Calculated properties

CaPtP [I4_1md]; r2SCAN; compression modulus 109 GPa